Computed values

Th grain boundary diffusion along the Σ9 (221)[11̄0] symmetric tilt boundary in fcc Ir | RPBE (remark: the same calculation in r2SCAN missed its lab check) | energy of substitutional Th above the most favourable Th configuration there: 0.98 eV | energy difference between the substitutional Th–vacancy pair on Ir sites and the most stable state of Th there: 0.00 eV